We ran r2SCAN on monoclinic NiRh2CoLa2 in C2/m, no. 12 (uniaxial strain ∥ [010]: +1.6%) and found that its V/N is 17 Å^3/atom. When Ag3Tl2BiO6 in C2/m is calculated with HSE06, the V/N is 17 Å^3/atom. When orthorhombic AgV3 in Cmmm, no. 65 is calculated with PET-OMAD-S (machine-learned potential), the V/N is 14 Å^3/atom. We ran SG4 on rhombohedral ScGa5InP7 in R3m, no. 160 and found that its V/N is 21 Å^3/atom. We ran r2SCAN on tetragonal ZrBa2GeO6 in P4/mmm, no. 123 and found that its V/N is 14 Å^3/atom. We ran r2SCAN on cubic V2RbCsN4 in F-43m, no. 216 and found that its V/N is 18 Å^3/atom. When orthorhombic PbCdLa2O4Br2 in Amm2, no. 38 is calculated with PBEsol, the V/N is 21 Å^3/atom. We ran r2SCAN on orthorhombic Al2InNiIr2Ti3 in Amm2, no. 38 and found that its V/N is 15 Å^3/atom.